First-principles data

| Compound | Space group | Case | Theory | Remark | Result |
|---|---|---|---|---|---|
| polar orthorhombic HfO2 | Pca2_1, #29 | Sr incorporated on the Hf sublattice paired with Y incorporated on the Hf sublattice, charge 0, spin 1/2, about C1 symmetry, nucleus: Y with 8 O at 2.10 to 2.53 Å, part of the defect, 4.34 Å from the atom with the most spin | r2SCAN on HSE06 geometries | a lower, rearranged state exists; the electron may be partly the host's own | net unpaired spin inside the atomic Voronoi polyhedron 0.001 electrons |
| α-quartz SiO2 | P3_221, #154 | As incorporated on the Si sublattice paired with S incorporated on the O sublattice, in its lowest form at each charge | DFT-HSE06 | the supercell may bias an open shell's anisotropy; not checked against measurements | Fermi level above E_V at which the stable charge state changes between 0 and -1, for a hydrostatic volume change of -1.5% 4.280 eV; Fermi level above E_V at which the stable charge state changes between 0 and -1, for a hydrostatic volume change of +1.5% 4.278 eV; (0/-1) charge transition level above the VBM at -2% biaxial strain in the (001) plane 4.364 eV; (0/-1) charge transition level above the VBM at +2% biaxial strain in the (001) plane 4.219 eV; (0/-1) charge transition level above the VBM at -1% strain under uniaxial stress along [100], most favorable defect orientation 4.260 eV; (0/-1) charge transition level above the VBM at +1% strain under uniaxial stress along [100], most favorable defect orientation 4.222 eV |
| O vacancy with one H inside, in amorphous InSiO (cation ratio In:Si = 14:1) | - | charge +1, with H bonded to In at 1.80 Å, and 2.93 Å from the nearest O | DFT-r2SCAN | a learned potential made the glass; this method's wavenumbers just missed their lab check | frequency of the highest harmonic H mode 1429 1/cm; H Bader charge -0.43 e |
| amorphous In-Ga-Zn oxide (In:Ga:Zn = 3:1:1) | - | O atom (bonded to 3 In; 3.17 Å from the defect) at interstitial H (charge -1; as a hydroxyl; nearest metals Zn at 2.5 Å, Ga at 2.7 Å, In at 2.7 Å, Zn at 2.7 Å and In at 2.9 Å) | HSE06 on r2SCAN geometries | such values missed their lab check; a learned potential made the glass; it may ionize in a larger cell; metals trap two of the electrons, and in HSE06 such forms are almost never as stable as charge +1 | C_Q(¹⁷O) 5.85 MHz |
| Au solute at the Σ3 (112)[1-10] STGB in fcc Cu | - | substituting on the most compressed Cu site, one solute atom per 0.63 nm² | DFT-r2SCAN | this method missed its lab check | E_seg relative to a substitutional site in bulk Cu (negative if bound) 0.21 eV |
| β-Si3N4(0001) facet functionalized with F at 6.0/nm² and NH at 6.0/nm² | - | ligand transfer F* + HBr → Br* + HF, which hands Br to a top Si atom (originally bonded to 3 N and 1 F), 1.50 nm² cell | r2SCAN+rVV10 | - | Br-Si separation at the saddle point (bond formed in the reaction) 2.64 Å; H-F separation at the saddle point (bond formed in the reaction) 1.03 Å; H-Br separation at the saddle point (bond broken in the reaction) 1.79 Å; F-Si separation at the saddle point (bond broken in the reaction) 2.16 Å; lower bound on the imaginary frequency of the transition state 194 1/cm |
| monoclinic ZrO2 | P2_1/c, #14 | Si incorporated on the Zr sublattice paired with Ti incorporated on the Zr sublattice, charge -1, spin 1/2, about C1 symmetry, nucleus: O with 1 Ti at 2.12 Å and 3 Zr at 2.14 to 2.26 Å, 2.12 Å from the atom with the most spin | DFT-HSE06 | - | ¹⁷O isotropic hyperfine coupling constant 2.64 MHz; uniaxial hyperfine constant b of the oxygen-17 nucleus (A∥ = a + 2b) -2.18 MHz; C_Q(¹⁷O) -0.82 MHz; asymmetry of the EFG tensor 0.37; net unpaired spin inside the atomic Voronoi polyhedron 0.015 electrons; spin-up minus spin-down p occupation in the atom's PAW sphere 0.001 electrons |
| interstitial H at the Σ3 (112)[1-10] symmetric tilt grain boundary in diamond-cubic Si | - | charge -1, one solute atom per 1.45 nm² | DFT-HSE06 | not checked against measurements; no finite-size charge correction | segregation energy at the most stable site, relative to an interstitial site in bulk Si (negative = favorable segregation) -0.69 eV |
| a 4-atom In cluster on Rh(111) | - | lowest form found, unreacted with the surface | DFT-PBEsol | the same calculation in r2SCAN+rVV10 missed its lab check | −E_form per atom of the adsorbed cluster, relative to isolated adatoms (positive = stable) 0.09 eV; single-atom removal energy, referenced to an isolated adatom on the surface 0.14 eV; per-atom atomization energy of the supported cluster, to free atoms and the bare surface 3.79 eV; splitting energy into 2-atom + 2-atom adsorbed clusters 0.23 eV |
| N2H4* → NH2NH* + H* on Ru(0001) precovered with 2.0 CH2CHCHCH2/nm² | - | 1.02 nm² cell | harmonic transition-state theory on rev-vdW-DF2 | this method missed its lab check on clean surfaces' barriers; any barrier to entering the layer is left out | log10 of the probability of reaction per impinging gas molecule at 300 °C, provided the layer does not block it 0.0 |
| 2H-MoSe2:I (P63/mmc, 6.25% Se-site substitution, [I] = 2.0×10²¹ cm⁻³) | - | bulk layered crystal, periodic array of neutral dopants, at the undoped r2SCAN+rVV10 lattice, no spin-orbit coupling | TASK on r2SCAN+rVV10 geometries | not checked against measurements | shift of the valence band maximum on doping, referenced to the host atomic cores -0.018 eV; spectral weight retained by the valence band edge 95 %; I character at the top of the valence band 0.3 %; VB edge exchange splitting (minority spin minus majority spin) 0.048 eV; doping-induced conduction band edge shift (aligned at the host cores) -0.210 eV; CBM spectral weight 78 % |
| AlH(CH3)2(ads) → Al(CH3)2(ads) + H(ads) on Al3Ti(110) (Al termination, I precoverage 6.4 nm⁻²) | - | 1.4 nm² cell | harmonic transition-state theory on r2SCAN+rVV10//rev-vdW-DF2 | the same calculation in rev-vdW-DF2 missed its lab check on clean surfaces' barriers; the layer has a lower arrangement that the search missed; the barrier may be far too high, as the path may not begin at the reactant's lowest pose; counts from the reactant's rearranged layer; the top may be too high, as its layer is in a higher form than the reactant's; any barrier to entering the layer is left out | log10 of the probability of reaction per impinging gas molecule at 300 °C, provided the layer does not block it 0.0 |
| intermediate complex in the gas-phase insertion reaction of TiCl4 with SiHCl forming Ti(SiHCl2)Cl3 | - | singlet, with both the old and the new bonds, off the path | PBE0-D3(BJ)//ωB97X-D3(BJ) | not checked against measurements | enthalpy at 298 K with respect to the infinitely separated reactants -87.2 kJ mol⁻¹ |
| Al3Hf | I4/mmm | free-standing 0.7 nm thick (112) film, D022 structure, 3 atomic layers, 300 K, current along [11-1] | PBEsol on rescaled r2SCAN geometries | not checked against measurements | ballistic conductance per unit width at E − E_F = -0.2 eV 3.98 G₀/nm; ballistic conductance per unit width at E − E_F = -0.1 eV 4.25 G₀/nm; ballistic conductance per unit width at E − E_F = +0.1 eV 4.00 G₀/nm; ballistic conductance per unit width at E − E_F = +0.2 eV 4.53 G₀/nm |